First-principles data

Sc3Ga in P6_3/mmc, hexagonal, (0001)-oriented surface, t_film = 9.8 Å | vdW-DF | near-Fermi-level density of states (DOS, window half-width ≈ 0.2 eV) 1.579 states/eV per atom
pyrite LiO2, (001)-oriented surface, t_film = 9.6 Å | DFT (PBEsol) | vacuum work function 5.37 eV